Computed values

According to DFT (r2SCAN), trigonal SnInPd₄Ba₂ (P3̄m1) (remark: metallic, and in good metals electrons carry most of the heat) has a B/G of 2.37, a compressional wave velocity of 3.42 km s⁻¹, a transverse sound velocity of 1.77 km s⁻¹, a mean sound velocity vm of 1.99 km s⁻¹, a Debye temperature (ΘD) of 200 K and a κ_min of 0.44 W/(m·K).
At the DFT (r2SCAN) level, orthorhombic Au₂Ca₃Si₃ (Cmcm) (remark: metallic, and in good metals electrons carry most of the heat) shows a B/G of 1.32, a compressional wave velocity of 4.18 km s⁻¹, a transverse sound velocity of 2.57 km s⁻¹, a mean sound velocity vm of 2.84 km s⁻¹, a Debye temperature (ΘD) of 301 K and a κ_min of 0.66 W/(m·K).
According to r²SCAN+U, monoclinic Fe₂Bi₅O₁₂ (C2/m) has a B/G of 2.80, a compressional wave velocity of 4.75 km s⁻¹, a transverse sound velocity of 2.34 km s⁻¹, a mean sound velocity vm of 2.62 km s⁻¹, a Debye temperature (ΘD) of 327 K and a κ_min of 0.92 W/(m·K).
According to r²SCAN+U, trigonal CrAl₂F₉ (P3̄m1) has a B/G of 1.80, a compressional wave velocity of 8.58 km s⁻¹, a transverse sound velocity of 4.85 km s⁻¹, a mean sound velocity vm of 5.39 km s⁻¹, a Debye temperature (ΘD) of 695 K and a κ_min of 1.9 W/(m·K).